- pavonite (AgBi3S5): r²SCAN+rVV10 density 6.76 g/cm³, energy above the lowest-energy combination of other phases -2 meV atom⁻¹, E_coh 3.31 eV atom⁻¹ [observed: density 6.8 g/cm³ (pavonite, synthetic)]
- CaIn2Sb2 (P63/mmc): r²SCAN+rVV10 density 5.38 g/cm³, energy above the lowest-energy combination of other phases -16 meV atom⁻¹, E_coh 3.19 eV atom⁻¹, DOS at EF 0.03 per eV per atom
- Ti2GaSb3 (P-4m2): DFT-r2SCAN density 7.24 g/cm³, energy above the lowest-energy combination of other phases 40 meV atom⁻¹, E_coh 3.72 eV atom⁻¹, DOS at EF 0.42 per eV per atom
- ScTi9N10 (P-1): DFT-r2SCAN density 5.31 g/cm³, energy above the lowest-energy combination of other phases 5 meV atom⁻¹, E_coh 6.67 eV atom⁻¹, DOS at EF 0.38 per eV per atom